r²SCAN predicts that orthorhombic ZnY₄Te (Pnma) has a volume of 27.4 Å³/atom.